{"formula": "Co3NbSi2", "sg": "P4/mmm, No. 123", "xc": "MACE-MPA-0 (machine-learned potential)", "formation energy [eV atom⁻¹]": -0.47}
{"formula": "La4Pt3Au", "sg": "Pmm2", "xc": "HSE", "remark": "doubtful: it includes the strain energy of another functional's geometry", "formation energy [eV atom⁻¹]": -1.16}
{"formula": "VSnO2", "sg": "R-3m", "xc": "r²SCAN", "formation energy [eV atom⁻¹]": -1.88}
{"formula": "CoRh4Mo3", "sg": "Cmm2, No. 35", "xc": "LDA", "remark": "doubtful: it includes the strain energy of another functional's geometry", "formation energy [eV atom⁻¹]": -0.05}